Computed values

Crystal & Symmetry & Case & Theory & Result & experimental value \\
\hline
AlB2-type ZrB2 & P6/mmm & - & GGA-PBEsol & unit cell dimension a 3.155 Å; unit-cell edge length c 3.510 Å; density ρ 6.191 g cm⁻³; mean NN distance 2.058 Å; average nearest-neighbor distance around Zr (CN = 12) 2.530 Å & a = 3.18, c = 3.54 Å (C32), density = 6.085 g/cm³ (theoretical density) \\
Si$_2$GeSn & P-4m2, #115 & (001) biaxial strain, ε = -0.5% & r²SCAN & unit cell dimension a 4.061 Å; unit-cell edge length c 5.822 Å; density ρ 4.280 g cm⁻³; mean NN distance 2.468 Å; shortest bond length from Si to its first coordination sphere 2.437 Å; maximum distance from Si to its first-shell neighbors 2.563 Å & - \\